DFT results

RPBE run on anti-CdI2-type dititanium monoxide (#164) finished: density of states N(E) averaged over approximately EF ± 0.2 eV = 0.363 states/eV per atom, average Fermi velocity = 3.789 10⁵ m/s